amorphous SiO₂ with 4.1 F atoms/nm², Mo atom (in C8H24MoN4; bonded to 4 N, and to 2 O of the surface) of reacted Mo(NMe2)4 (inserted into a surface Si-O bond), areal coverage of 0.69 per square nanometer
functional: r²SCAN+rVV10
remark: one small patch, and a learned potential made the glass; the surface is metastable, as it has a lower form; other products may be lower
distance from Mo to its nearest bonded N neighbour: 1.93 Å
largest bond length d(Mo–N): 2.45 Å
length of the shortest bond from molybdenum to surface oxygen: 2.14 Å
longest Mo–O bond length to the surface: 2.57 Å
height above the topmost non-hydrogen atom of the adsorbate-free surface: 0.3 Å